DFT results

O vacancy near the amorphous HfO2/amorphous InGa3Zn2O8 interface, distance to interface 2 = 6.3 Å, in a-InGa3Zn2O8, nearest neighbors 3 × Ga, 1 × Zn | TASK (remark: one site in one model; a metastable level in HSE06; the glass itself may hold the carrier; the same calculation in HSE06 missed its lab check) | (+1/0) charge transition level above the VBM of amorphous InGa3Zn2O8 0.67 eV
an O vacancy near the interface of amorphous Al2O3 on amorphous InGa3Zn2O8, 0.8 Å into the amorphous InGa3Zn2O8 from interface 2, at a site bonded to 1 Al + 2 Ga | DFT (r2SCAN) (remark: one site in one model; one charge is only metastable; a lower structure may be missing; the same calculation in HSE06 missed its lab check) | (+2/0) charge transition level above the VBM of amorphous InGa3Zn2O8 2.81 eV